Calculated properties

| Compound | Space group | Theory | Volume [Å³ per atom] |
|---|---|---|---|
| AgGaNBr | R3m | PET-MAD-S 1.6 (machine-learned potential) | 17 |
| triclinic SnSi₂S₃O₃ | No. 1 | GGA-PBEsol | 19 |